Calculated properties

RbK2Cu3P2 [R-3m]
functional: DFT (r2SCAN)
density: 3.65 g/cm³
energy above competing phases: -15 meV/atom
cohesive energy: 3.03 eV/atom

aluminum phosphate [Cc]
functional: r2SCAN+rVV10
density: 2.24 g/cm³
energy above competing phases: 23 meV/atom
cohesive energy: 5.98 eV/atom
measured: AlPO4 (phase not stated): density = 2.57 g/cm³ (single crystal)